r2SCAN+rVV10 with HSE06 band edges predicts that the point defect Sb(In) in indium arsenide InAs (remark: further charges may be stable) has a unpaired electrons (charge +2) of 0.00 and a unpaired electrons (charge +1) of 1.
r2SCAN with HSE06 band edges predicts that ScAlN2 (Pmc21) has a p type limit above valence band of 0.77 eV and a n type limit below conduction band of -0.19 eV.